1. triclinic Zr3Lu4O12 [P1]: r2SCAN 24 component of the elastic stiffness tensor in Voigt notation -8.6 GPa, 25 component of the elastic stiffness tensor in Voigt notation -10.0 GPa, 26 component of the elastic stiffness tensor in Voigt notation 18.4 GPa, 34 component of the elastic stiffness tensor in Voigt notation 19.4 GPa, 35 component of the elastic stiffness tensor in Voigt notation 1.9 GPa, 36 component of the elastic stiffness tensor in Voigt notation -15.0 GPa
2. monoclinic CuBiCaSe3 [P21/m]: r2SCAN+rVV10 computed Eg 1.12 eV
3. tetragonal AlGdCaO4 [I4mm]: r2SCAN effective hole mass parallel to the ab plane 0.87 m0
4. orthorhombic Fe12Co2Zn3O24 [Imm2]: r2SCAN+U shifted to the HSE06 gap computed absorption onset relative to the band gap 0.10 eV, E_onset (direct absorption, α = 10/μm) 2.16 eV, α at 589 nm (direct transitions only) 0.00 per μm, maximum theoretical PV efficiency for a 0.5-micrometer-thick absorber (direct absorption only) 19.4 %
5. monoclinic VAgOF4 [P21/c]: r2SCAN 44 component of the elastic stiffness tensor in Voigt notation 12.6 GPa, 55 component of the elastic stiffness tensor in Voigt notation 8.2 GPa, 66 component of the elastic stiffness tensor in Voigt notation 15.4 GPa, 15 component of the elastic stiffness tensor in Voigt notation 5.4 GPa, 25 component of the elastic stiffness tensor in Voigt notation 3.8 GPa, 35 component of the elastic stiffness tensor in Voigt notation 3.2 GPa
6. Mg8CoSn2 [C2/m]: r2SCAN enthalpy of formation -0.03 eV atom⁻¹
7. hexagonal In3CuIr2La3 [P-62m]: r2SCAN imaginary part of the interband dielectric function at 0.5 eV 63, imaginary part of the interband dielectric function at 0.75 eV 35, imaginary part of the interband dielectric function at 1 eV 35, imaginary part of the interband dielectric function at 1.25 eV 28, imaginary part of the interband dielectric function at 1.5 eV 28, imaginary part of the interband dielectric function at 2 eV 19
8. monoclinic Zn2Au5Ba5 [C2/m]: r2SCAN EFG tensor eigenvalue Vzz for Zn 6.18 ×10²¹ V/m², asymmetry parameter η of the Zn EFG tensor 0.15, magnitude of CQ(Zn) 18.2 MHz, highest nuclear quadrupole resonance frequency of zinc 5.44 MHz
9. triclinic C6H22N4O16P4Zn4 [P-1]: r2SCAN+rVV10 modulus of elasticity in shear 21.6 GPa, modulus of elasticity 56.2 GPa, Poisson coefficient 0.30, crystallographic density Dx 2.74 g/cm3, incompressibility K 44.9 GPa, universal anisotropy factor AU 1.3
10. tetragonal LaSbO4 [I41/a]: r2SCAN Sb 5p orbital occupancy per atom 1.1, centroid of the occupied Sb 5p PDOS (E_VBM = 0) -3.51 eV, O 2p orbital occupancy per atom 4.9, centroid of the occupied O 2p PDOS (E_VBM = 0) -1.61 eV
11. MgNi2O3(O2) [Cmcm]: r2SCAN+U 11 component of the elastic stiffness tensor in Voigt notation 234 GPa, 12 component of the elastic stiffness tensor in Voigt notation 45.0 GPa, 13 component of the elastic stiffness tensor in Voigt notation 50.5 GPa, 22 component of the elastic stiffness tensor in Voigt notation 101 GPa, 23 component of the elastic stiffness tensor in Voigt notation 36.4 GPa, 33 component of the elastic stiffness tensor in Voigt notation 116 GPa
12. tetragonal SnPd6Ta [P4/mmm]: r2SCAN ratio of absorption cross-section to particle volume for a small sphere suspended in water at wavelengths of 400 to 700 nm 11 μm²/μm³, ratio of absorption cross-section to particle volume for a small sphere suspended in water at wavelengths of 700 to 1350 nm 2.7 μm²/μm³
13. rhombohedral Ag2TlNaCl6 [R3]: r2SCAN+rVV10 mean Na Bader volume 9.1 Å^3, mean Tl Bader volume 17.8 Å^3, mean Ag Bader volume 20.0 Å^3, mean Cl Bader volume 29.2 Å^3
14. monoclinic Os3CaBa2O12 [C2]: r2SCAN volume 13.5 Å³ per atom
15. triclinic AgTe2Se4 [P-1]: r2SCAN+rVV10 density of states at the Fermi level with spin-orbit coupling 0.38 per eV per atom
16. hexagonal TiAlLa3Se7 [P63]: r2SCAN+rVV10 fully spin-polarised energy range at the top of the valence band 1.36 eV, opposite-spin conduction band edge above the CBM 0.36 eV
17. CaEu2MoO6 [P21/c]: r2SCAN mean Ca Bader volume 10.9 Å^3, mean Eu Bader volume 16.7 Å^3, mean Mo Bader volume 8.9 Å^3, mean O Bader volume 13.5 Å^3
18. hexagonal PdBa [P63/mmc]: r2SCAN resistivity–mean free path product along the worst axis 85.8 ×10⁻¹⁶ Ω m²
19. Zr5Si3B [P63/mcm]: r2SCAN imaginary part of the interband dielectric function at 0.5 eV 46, imaginary part of the interband dielectric function at 0.75 eV 25, imaginary part of the interband dielectric function at 1 eV 23, imaginary part of the interband dielectric function at 1.25 eV 19, imaginary part of the interband dielectric function at 1.5 eV 14, imaginary part of the interband dielectric function at 2 eV 19
20. cubic Cr2NiTe4 [Fd-3m]: r2SCAN ⟨q_Bader⟩(Ni) 0.16 e, ⟨q_Bader⟩(Cr) 0.96 e, ⟨q_Bader⟩(Te) -0.52 e
21. tetragonal Hf2Ce2O5S2 [I4/mmm]: r2SCAN computed Eg^dir 0.40 eV, computed fundamental gap including spin–orbit effects 0.36 eV
22. monoclinic HfK2Br4Cl2 [C2/m]: r2SCAN+rVV10 K 3p orbital occupancy per atom 6.0, centroid of the occupied K 3p PDOS (E_VBM = 0) -12.13 eV, Hf 5d orbital occupancy per atom 2.5, Br 4p orbital occupancy per atom 5.5, centroid of the occupied Br 4p PDOS (E_VBM = 0) -1.39 eV, Cl 3p orbital occupancy per atom 5.5
23. rhombohedral FeZnPb2O6 [R3]: HSE06 computed Eg 0.24 eV
24. Pu7SeBr12 [R-3]: r2SCAN+U volume 35.3 Å³ per atom